* In6GaAs7 (R3m): r2SCAN+D3(BJ) enthalpy of formation -0.36 eV per atom
* SnGa5La3O14 (P321): DFT-PBEsol enthalpy of formation -2.50 eV per atom